underdense amorphous InGaZnO4 of density 5.24 g/cm³, In atom (neighbours O at 2.06, 2.08, 2.09, 2.15 and 2.16 Å; nearest metal Ga at 2.93 Å; 4.96 Å from the defect) at an O vacancy holding one H (charge 0; as H on metal; the missing O was bonded to 1 In, 1 Ga and 1 Zn; nearest metals Ga at 1.9 Å, Zn at 2.3 Å, In at 2.3 Å, Zn at 2.7 Å and In at 3.2 Å) | HSE06 on r2SCAN geometries (remark: not checked against measurements; a learned potential made the glass; it may ionize in a larger cell; this method's Ga and In couplings were 30 to 70% too small in two measured radicals; the isotropic part lacks core polarization; this form is never the stable one in HSE06) | isotropic ¹¹⁵In hyperfine coupling 40.4 MHz | principal ¹¹⁵In hyperfine value (smallest in size) 40.1 MHz | principal ¹¹⁵In hyperfine value (middle in size) 40.4 MHz | principal ¹¹⁵In hyperfine value (largest in size) 40.7 MHz